DFT results

hexagonal Ti2VC [P6_3/mmc, no. 194] | PET-OMat-S (machine-learned potential) | shear modulus (Hill average): 60.74 GPa | Young's modulus (Hill average): 159.3 GPa | elastic constant C11: 276.0 GPa | elastic constant C12: 107.4 GPa | elastic constant C13: 64.54 GPa | elastic constant C33: 248.1 GPa
monoclinic K2PbSn2Se4 [C2/m, no. 12] | MACE-MPA-0+D3(BJ) (machine-learned potential) | shear modulus (Hill average): 11.03 GPa | Young's modulus (Hill average): 28.47 GPa | Poisson's ratio (Hill average): 0.291 | longitudinal speed of sound in a polycrystal: 2.698 km/s | transverse speed of sound in a polycrystal: 1.465 km/s | elastic Debye temperature: 156.4 K
monoclinic Ta6Ru5Rh [C2/m, no. 12] | PET-OMAD-S (machine-learned potential) | shear modulus (Hill average): 97.06 GPa | Young's modulus (Hill average): 258.6 GPa | Poisson's ratio (Hill average): 0.332 | longitudinal speed of sound in a polycrystal: 5.053 km/s | transverse speed of sound in a polycrystal: 2.532 km/s | elastic Debye temperature: 339.3 K
tetragonal Y2ScAu2 [P4/mbm, no. 127] | PET-OMAD-S (machine-learned potential) | shear modulus (Hill average): 14.64 GPa | Young's modulus (Hill average): 41.38 GPa | elastic constant C11: 88.01 GPa | elastic constant C12: 83.22 GPa | elastic constant C13: 69.61 GPa | elastic constant C33: 96.46 GPa
monoclinic LaTaO4 [C2/c, no. 15] | PBEsol | shear modulus (Hill average): 63.91 GPa | Young's modulus (Hill average): 167.1 GPa | Poisson's ratio (Hill average): 0.307 | longitudinal speed of sound in a polycrystal: 5.406 km/s | transverse speed of sound in a polycrystal: 2.853 km/s | elastic Debye temperature: 398.5 K
orthorhombic WIrO4 [Cmmm, no. 65] | PET-OMat-S (machine-learned potential) (remark: doubtful: it relaxed to a cell whose proportions differ from the given one's by over 8%) | shear modulus (Hill average): 89.53 GPa | Young's modulus (Hill average): 239.3 GPa | Poisson's ratio (Hill average): 0.337 | longitudinal speed of sound in a polycrystal: 5.865 km/s | transverse speed of sound in a polycrystal: 2.912 km/s | elastic Debye temperature: 430.6 K
Pd6AgZn2 [Fmmm] | PET-OMAD-S (machine-learned potential) | shear modulus (Hill average): 50.42 GPa | Young's modulus (Hill average): 137.6 GPa | Poisson's ratio (Hill average): 0.364 | longitudinal speed of sound in a polycrystal: 4.586 km/s | transverse speed of sound in a polycrystal: 2.119 km/s | elastic Debye temperature: 292.0 K
monoclinic BaSr2Au3O6 [C2/m, no. 12] | MACE-MPA-0 (machine-learned potential) | shear modulus (Hill average): 16.02 GPa | Young's modulus (Hill average): 43.25 GPa | highest zone-centre vibration of the computed cell: 603.1 cm⁻¹ | energy of mixing from BaAuO2 and SrAuO2 in the R-3m structure: 1.457 meV/atom | Poisson's ratio (Hill average): 0.350 | longitudinal speed of sound in a polycrystal: 3.280 km/s
triclinic CuAg3Sn2S4Se2 [P1, no. 1] | PET-OMAD-S (machine-learned potential) | shear modulus (Hill average): 14.31 GPa | Young's modulus (Hill average): 39.64 GPa | highest zone-centre vibration of the computed cell: 350.2 cm⁻¹ | energy of mixing from Ag2SnS2Se and Cu2SnS2Se in the Cmc21 structure: 2.428 meV/atom | Poisson's ratio (Hill average): 0.385 | longitudinal speed of sound in a polycrystal: 3.777 km/s
orthorhombic YSc2N3 [Pmmn, no. 59] | PET-OMAD-S (machine-learned potential) | shear modulus (Hill average): 142.6 GPa | Young's modulus (Hill average): 339.9 GPa | Poisson's ratio (Hill average): 0.191 | longitudinal speed of sound in a polycrystal: 8.638 km/s | transverse speed of sound in a polycrystal: 5.336 km/s | elastic Debye temperature: 761.1 K
Pb6SSe3Te2 [C2/m] | GFN1-xTB (tight binding) | shear modulus (Hill average): 45.27 GPa | Young's modulus (Hill average): 117.2 GPa | Poisson's ratio (Hill average): 0.294
monoclinic Ag2ZnIn2S5 [Cm, no. 8] | PET-OMAD-S (machine-learned potential) | shear modulus (Hill average): 18.25 GPa | Young's modulus (Hill average): 49.91 GPa | Poisson's ratio (Hill average): 0.367 | longitudinal speed of sound in a polycrystal: 4.222 km/s | transverse speed of sound in a polycrystal: 1.934 km/s | elastic Debye temperature: 228.7 K
monoclinic CsIBr [Cm, no. 8] | PBEsol | shear modulus (Hill average): 2.07 GPa | Young's modulus (Hill average): 5.72 GPa | highest zone-centre vibration of the computed cell: 183.6 cm⁻¹ | energy of mixing from CsBr2 and CsI2 in the C2/m structure: -0.733 meV/atom | Poisson's ratio (Hill average): 0.382 | longitudinal speed of sound in a polycrystal: 1.699 km/s
Ti8Ga4CN3 [P-3m1] | MACE-MPA-0 (machine-learned potential) | shear modulus (Hill average): 98.57 GPa | Young's modulus (Hill average): 241.7 GPa | elastic constant C11: 276.5 GPa | elastic constant C12: 80.05 GPa | elastic constant C13: 82.96 GPa | elastic constant C33: 278.7 GPa
W4Co8Ni3Pt [I4/mmm] | MACE-MPA-0 (machine-learned potential) | shear modulus (Hill average): 138.5 GPa | Young's modulus (Hill average): 353.5 GPa | highest zone-centre vibration of the computed cell: 278.4 cm⁻¹ | energy of mixing from WCo2Pt and WCo2Ni in the P4/mmm structure: 5.492 meV/atom | Poisson's ratio (Hill average): 0.276 | longitudinal speed of sound in a polycrystal: 5.739 km/s
tetragonal NbCoC2 [P4/mmm, no. 123] | PET-OMat-S (machine-learned potential) | shear modulus (Hill average): 138.5 GPa | Young's modulus (Hill average): 354.2 GPa | energy of mixing from NbC and CoC in the Fm-3m structure: 152.5 meV/atom | Poisson's ratio (Hill average): 0.279 | longitudinal speed of sound in a polycrystal: 7.923 km/s | transverse speed of sound in a polycrystal: 4.386 km/s